Computed values

With PBEsol, we obtain for ordered Mg0.75Cd0.25S in P-43m (-3% biaxial strain parallel to (111)) a low-frequency dielectric constant of 7.